Calculated properties

antiperovskite Ba₃SnO | G0W0@HSE06 with spin-orbit coupling | signed inversion gap at the G0W0 level (negative when bands are inverted): -0.45 eV | energy margin of the topological classification (G0W0): 0.45 eV | lasting inversion energy from one-shot GW: 0.00 eV
monoclinic Cr₂VO₅ (space group P2₁/c) | r2SCAN+U | magnetic moment: 0.00 μB/atom
rhombohedral YAl₃Se₆ (space group R-3m) | r2SCAN+rVV10 | formation energy from the elements: -1.09 eV/atom
rhombohedral Al₄Mo₆O₁₅ (space group R-3c) | r2SCAN+U | modulus of rigidity (G): 99 GPa | Young's modulus: 259 GPa
tetragonal Ni₂WO₅ (space group P4mm) | r2SCAN+U | V/N: 12.6 Å^3/atom
orthorhombic Sc₃RhB₂ (space group Pnma) | r2SCAN | V/N: 15.8 Å^3/atom
orthorhombic RbVO₂ (space group Ima2) | r2SCAN+U | formation energy from the elements: -2.12 eV/atom
tetragonal CoAl₂S₄ (space group I-4) | r2SCAN+rVV10 | magnetic moment: 0.00 μB/atom
hexagonal BaAgAs (space group P6₃/mmc) | Slack's formula on r2SCAN's elastic constants | lattice thermal conductivity at 300 K from the Slack model: 7.5 W m⁻¹ K⁻¹
Y4Fe3CoB4 (space group P-42m), element: H | r2SCAN | mean binding energy of hydrogen atoms in the host's interstices: 1.01 eV | relative volume change on filling with hydrogen: -1.7 % | number of H atoms inserted per formula unit: 2 | energy of the H-filled structure relative to competing phases: 64 meV atom⁻¹
orthorhombic HgIn₂GeAs₄ (space group Pmn2₁) | r2SCAN | modulus of rigidity (G): 29 GPa | Young's modulus: 75 GPa
orthorhombic LaCo₂As₃ (space group Pbcm) | r2SCAN+rVV10 | formation energy from the elements: -0.66 eV/atom
monoclinic YZrIrO₆ (space group P2₁/c) | r2SCAN | density ρ: 7.02 g/cm3 | decomposition energy ΔE_d (compound minus competing phases): 62 meV atom⁻¹ | cohesive energy: 6.38 eV/atom
monoclinic BaMgSn₂Se₆ (space group C2/m) | r2SCAN | density ρ: 4.68 g/cm3 | decomposition energy ΔE_d (compound minus competing phases): 33 meV atom⁻¹ | cohesive energy: 3.56 eV/atom
monoclinic Ba₆Hf₃TaMoTcO₁₈ (space group Pm) | r2SCAN | V/N: 14.1 Å^3/atom
O3-type Na₃BiNi₂O₆ | r2SCAN+U | formation energy from the elements: -1.51 eV/atom
Fe5CoGeP2 (space group Pm) | r2SCAN (remark: the magnetic order is undecided) | maximum local magnetic moment: 2.58 μB | net magnetization: 1.26 T | abs(P(E_F)): 39 % | E(lowest non-FM order) − E(FM): 3 meV per magnetic atom
InGe (space group P-1) | the learned potential PET-MAD, at its own relaxed structure and not DFT's | equilibrium volume predicted by a machine-learned interatomic potential: 25.37 Å^3/atom | ML-potential energy of formation for structures optimised with the same potential: 0.020 eV/atom | ΔE_MLIP vs. competing phases (all phases MLIP-relaxed): 20 meV atom⁻¹
tetragonal Sr₂Ca₂Fe₆Ru₂GeSi₇ (space group P4mm) | r2SCAN | formation energy from the elements: -0.39 eV/atom
monoclinic Rh₂PdPtIn₂Sb₂ (space group Pm) | r2SCAN+rVV10 | V/N: 18.7 Å^3/atom
tetragonal CuInAlTe₄ (space group I-4) | r2SCAN+rVV10 | magnetic moment: 0.00 μB/atom
trigonal AlGeSiTe (space group P-3m1) | r2SCAN+rVV10 | modulus of rigidity (G): 26 GPa | Young's modulus: 64 GPa
triclinic SnPO₃Cl₃ (space group P-1) | r2SCAN | V/N: 21.5 Å^3/atom
orthorhombic Bi₂Fe₂O₅ (space group Pnma) | r2SCAN+U+rVV10 | V/N: 13.7 Å^3/atom